Simulation summary

palladium silver antimonide (Pd2AgSb) [#225], (110) facet, 9.1 Å slab; AM05 (remark: doubtful: it includes the strain energy of another functional's geometry); surface energy: 1.0 J/m^2
barium ruthenium nickel oxide (Ba3Ru2NiO9) [#164], iron dopant on a ruthenium site (Fe(Ru)), 1 out of 4; HSE (remark: not the ground state; doubtful: the cell isn't fully relaxed); substitution energy E_sub: 0.8 eV
Pd-Au-Cu compound PdAu5Cu4 [#65]; SevenNet-0 (machine-learned potential); formation energy from the elements: -0.1 eV atom⁻¹
Al3GaTe10 [Cm]; r2SCAN+rVV10; alloy formation enthalpy from the Cmc21 parent compounds Ga2Te5 and Al2Te5: 0.011 meV atom⁻¹
NbSeSI2 [P-1], sheet, 2 layers; mTASK; ionisation energy: 5.3 eV
Hf-Rh-In compound Hf3Rh2In3 [#157], gallium dopant on an indium site (Ga(In)), 1 out of 18; GGA-PBEsol; substitution energy E_sub: -0.2 eV
rubidium nickel arsenide (Rb2NiAs2) [#63], neutral nickel on the arsenic site (Ni(As)), 30 atoms per supercell, pure elements as reference; r2SCAN+rVV10 (remark: doubtful: it includes the strain energy of another functional's geometry); formation energy: 3.6 eV
niobium oxide (Nb2O5) [#59]; rVV10; formation energy from the elements: -2.8 eV atom⁻¹ [experimental value: Nb2O5 (phase not stated): formation enthalpy = -442 kcal/mol]
copper vanadium sulfide (Cu2VS4) [#111]; rev-vdW-DF2; formation energy from the elements: -0.6 eV atom⁻¹
Sc2SiSe (11-20) surface [#166], 3.8 Å slab; DFT-LDA; E_vac − E_CBM: 4.2 eV
Lu2Zr2O7 [C2/m], (110) surface, 5.4 Å film; HSE; calculated lowest direct bandgap: 4.836 eV
strontium calcium germanide (SrCaGe) [#129]; r²SCAN; a: 4.954 Å; cell length c: 7.724 Å